Relaxed structures from a DFT study of the aqueous cleavage of the Sn-O bond of Sn(OH)3-OSi(OH)3 (a cluster model of a silicate of Sn) by H2O2 (keeping its O-O bond); 3 further explicit waters

They can include metastable forms and fragments. Learned potentials proposed many of the starting structures.

An intermediate (14 H, 12 O, 1 Si and 1 Sn atoms, singlet), relaxed in B3LYP-D4 in a continuum of water:
28
pbc="F F F"
O -1.623 0.205 3.305
Si -0.572 -1.034 2.965
O -1.363 -2.41 2.559
O 0.28 -1.426 4.31
O 0.337 -0.494 1.748
Sn -0.204 -0.483 -0.224
O 0.455 1.647 -0.268
O -1.149 -2.289 -0.19
O -0.684 -0.233 -2.389
O -1.964 1.573 0.931
O -2.073 0.346 0.169
O 0.722 1.951 -2.914
O 1.607 -1.004 -0.948
O 2.893 0.409 -2.866
H -2.348 0.059 3.931
H -1.395 -2.561 1.581
H 0.65 -0.709 4.847
H 3.686 0.802 -2.472
H -0.616 -2.98 -0.614
H -1.639 -0.172 -2.564
H -1.921 1.236 1.861
H 0.547 1.995 -1.197
H -0.272 0.597 -2.77
H -0.286 2.13 0.161
H 2.475 -0.123 -2.136
H 2.207 -1.21 -0.213
H 0.637 2.659 -3.569
H 1.614 1.522 -3.035

The products' complex (14 H, 12 O, 1 Si and 1 Sn atoms, singlet), relaxed in B3LYP-D4 in a continuum of water:
28
pbc="F F F"
O 1.577 2.988 -1.636
Si 1.05 2.139 -2.93
O 1.779 0.676 -3.029
O 1.488 3.045 -4.221
O -0.58 1.972 -2.918
Sn -0.013 -0.109 0.469
O -1.182 0.543 2.284
O 1.145 1.565 0.577
O 0.993 -0.957 -1.076
O 1.08 -1.211 1.857
O 0.486 -1.262 3.176
O -1.001 -3.471 2.567
O -1.426 0.793 -0.671
O -1.426 -1.831 0.505
H -0.027 -2.108 3.133
H 1.505 0.007 -2.34
H 1.256 2.731 -5.107
H -0.732 0.019 2.997
H 1.949 1.405 1.096
H 0.57 -1.775 -1.381
H -2.366 -1.589 0.452
H 1.462 2.515 -0.763
H -1.759 -3.746 3.107
H -0.521 -4.289 2.354
H -1.052 1.483 2.5
H -1.967 1.411 -0.155
H -1.326 -2.48 1.259
H -0.961 1.534 -2.106
